Q: What does ωB97M-V without VV10//ωB97X-D3(BJ) give for gaseous Ta(NEt)Cl3 (name: trichloro(ethylimido)tantalum) (remark: not checked against measurements)?
A: The isotropic static electronic polarizability is 17.4 Å³.

Task: estimate the DD-PBE0 on HSE06 geometries result for interstitial Y in diamond cubic Si in Fd-3m (charge +2, spin 1/2, about C3v symmetry, nucleus: Si with 4 Si at 2.35 Å, 5.99 Å from the atom with the most spin, mean of 3 alike) (remark: the isotropic part lacks core polarization).
Answer: isotropic HFCC of ²⁹Si -16.8 MHz and anisotropic HF interaction constant b for ²⁹Si (defined by A∥ = a + 2b) -0.65 MHz

Task: estimate the r2SCAN meta-GGA result for an O atom (neighbours Ga at 1.82 Å (which has 4 O), Zn at 1.92 Å (4 O), Zn at 1.94 Å (3 O); 3.19 Å from the defect) at interstitial H (charge -1; as H on metal; nearest metals Zn at 1.6 Å, In at 2.1 Å, Zn at 2.6 Å, Zn at 2.7 Å and Zn at 3.1 Å) in amorphous In-Ga-Zn oxide (In:Ga:Zn = 3:1:2) (remark: not checked against measurements; a learned potential made the glass; usually not the lowest form at this charge; without the cell's charged background, about 0.2 eV higher per unit of positive charge; with the core hole its sign may differ).
Answer: initial-state O 1s core-level binding energy shift relative to the O average in the defect-free film -0.12 eV and change in the atom's initial-state O 1s binding energy on introducing the defect -0.73 eV

Q: What does rev-vdW-DF2 give for solid NbOCl3 (chain structure, space group P-421m, 4 formula units per primitive cell) (remark: the crystal's vibrations may need more k-points)?
A: The lowest optic mode frequency at the Brillouin-zone centre is 23 cm⁻¹.

Q: What does HISS give for the vacancy-F pair (V$_{Ga}$–F$_{N}$) in wurtzite GaN (total magnetic moment 1 μB for q = +2 and 2 μB for q = +1) (remark: the spin is unsure; may be a broken-symmetry spin state; such barriers missed their lab check, and real ones can be far lower)?
A: The classical barrier to hole trapping by the defect in charge state +1, from configuration-coordinate curves is 0.02 eV and the activation barrier for capture of a hole at charge +1, Marcus model is 0.02 eV.

Q: What does r²SCAN+rVV10 with HSE06 band edges + a hydrogenic model with r²SCAN's band mass give for Be on Al's site in AlSb in F-43m (remark: spin-orbit coupling matters here, and is left out; this method missed its lab check)?
A: The transition level ε(0/1-) measured from the VBM is 0.06 eV and the transition level ε(0/1-) measured down from the CBM is 1.70 eV.

Task: estimate the harmonic transition-state theory on r²SCAN+rVV10//rev-vdW-DF2 result for CH$_3$CH$_2$CH$_2$CH$_2$(ads) → CH$_3$CH$_2$CH$_2$CH(ads) + H(ads) on Al-terminated Al$_3$Ti(110) (remark: the same calculation in rev-vdW-DF2 missed its lab check on barriers).
Answer: log10(k$_f$/s⁻¹) at 200 °C 3.6, log10(k$_f$/s⁻¹) at 300 °C 5.2, log10(k$_f$/s⁻¹) at 400 °C 6.4 and base-10 logarithm of the per-site reverse rate constant in s⁻¹ at 300 °C and unit coverages 6.5

Q: What does PBEsol on HSE06 geometries give for the vacancy-Mg pair (V$_{O}$–Mg$_{In}$) in c-In$_2$O$_3$ (charge +2, spin 1/2, on the In site with 6 O at a mean 2.19 Å, about C1 symmetry, nucleus: O with 1 Mg at 2.03 Å and 3 In at 2.19 to 2.36 Å, 2.44 Å from the atom with the most spin)?
A: The ¹⁷O A$_{iso}$ is -26.6 MHz, the b(¹⁷O) in A∥ = a + 2b is -48.1 MHz, the oxygen-17 quadrupole coupling constant (QCC) is -4.55 MHz and the site spin magnetisation (Voronoi-cell integration) is 0.313 electrons.

Q: What does r2SCAN meta-GGA give for C on O's site in a stack of monoclinic HfO$_2$(010) between TiN(001) electrodes (2.2 Å from the terminating plane of the electrode at interface 1, local bonding 3 Hf + 1 Ti, density per area 9.4×10¹³ cm⁻²) (remark: one site in one model; includes another atom's leaving its site)?
A: The number of electrons the electrode gains from the defect, from Bader analysis is -0.76, the d$_{min}$ of the C atom (bond to Ti) is 2.03 angstrom and the QTAIM atomic charge of C is -1.81 e.

Task: estimate the HSE06 hybrid DFT result for a C dangling bond on a top-layer C_Si antisite back-bonded to three C atoms near the polar-face SiO$_2$/4H-SiC interface (model 4) (0.9 Å into the 4H-SiC from interface 1, the Si face, (0001), of 4H-SiC against SiO2, total charge 0, reaction: C• + HCl → C-Cl + H) (remark: one path at one site in one model; not checked against measurements).
Answer: E$_{TS}$ − E$_{IS}$ 1.42 eV, backward barrier 0.25 eV and reaction energy 1.17 eV

Q: What does PBEsol ΔSCF on r²SCAN+rVV10 geometries give for a surface Mo atom (bonded to H and 10 Mo, and to Si of the adsorbate; 0.1 Å above the adsorbate-free surface's top heavy atom; one of 5 alike) beside reacted trisilylamine (split into H7NSi3 (on Mo) and 2 × H (on Mo)) on bare Mo(110) (coverage 0.89 per nm²) (remark: its lab check passed, but had no case like this; other products may be lower)?
A: The Mo 3d5/2 XPS peak position on a Fermi-referenced binding-energy scale calibrated with one measured line is 227.69 eV and the ΔBE(Mo 3d5/2) vs. the substrate peak is -0.20 eV.

Q: What does rev-vdW-DF2 give for SiI2N(C(CH3)(NCH3))(CH3) adsorbed on Ru/Si-terminated CsCl-type RuSi(110) (remark: this method missed its lab check)?
A: The formation energy relative to CH$_4$(g), NH$_3$(g), SiH$_4$(g), HI(g) and H$_2$(g) is 0.04 eV.

Task: estimate the PBE0-D3(BJ)//ωB97X-D3(BJ) result for the gas-phase reaction B(CH$_3$)$_3$ + HCOOH → B(CH$_3$)$_2$(OCHO) + CH$_4$ (remark: the same calculation in ωB97M-V missed its lab check on activation energies).
Answer: enthalpy of activation at 298 K (singlet pathway, from separated reactants) 22.6 kJ mol⁻¹

Task: estimate the PBEsol on r²SCAN+rVV10 geometries result for a superlattice of alternating (111) layers of perovskite SrTiO$_3$ and LaScO$_3$ (1 and 1 cation planes in turn, stress-free, space group Pc, pseudocubic axes a ≤ b ≤ c) (remark: not checked against measurements).
Answer: mean Z*$_{aa}$(Sc) 4.69 e, bb component of the Born effective charge tensor averaged over Sc sites 4.69 e, avg. Sc Born effective charge (BEC, cc component) 4.69 e, mean Z*$_{aa}$(Ti) 5.94 e, bb component of the Born effective charge tensor averaged over Ti sites 5.92 e and avg. Ti Born effective charge (BEC, cc component) 5.92 e

Task: estimate the RPBE ΔSCF on r²SCAN+rVV10 geometries result for a surface Ni atom (bonded to 6 Al and 3 Ni, and to N of the adsorbate; level with the adsorbate-free surface's top heavy atom) beside intact adsorbed benzotriazole on NiAl(110) (clean surface) (coverage = 1.08/nm2) (remark: its lab check passed, but had no case like this).
Answer: Ni 2p3/2 XPS peak position on a Fermi-referenced binding-energy scale calibrated with one measured line 852.83 eV and ΔBE(Ni 2p3/2) vs. the substrate peak -0.04 eV

Task: estimate the HSE06 hybrid DFT result for an O vacancy (charge +1; the missing O was bonded to 1 In, 2 Ga and 1 Zn; nearest metals Ga at 1.8 Å, Ga at 2.3 Å, In at 2.3 Å, Zn at 2.8 Å and Ga at 3.4 Å) in amorphous indium gallium zinc oxide with an atomic ratio of In:Ga:Zn = 2:3:1 (remark: not checked against measurements; a learned potential made the glass).
Answer: energy with respect to the mean of the two adjacent charge states (positive means this state is never stable) 1.02 eV